DFT results

With HSE06+D3, we obtain for triclinic Cu7RuV8O32 [P1, #1] (remark: the magnetic order is undecided) a max. atomic moment of 1.49 Bohr magnetons, a saturation magnetization of 0.07 T and an energy gain of the FM state over the most stable alternative spin configuration of -1 meV per magnetic atom.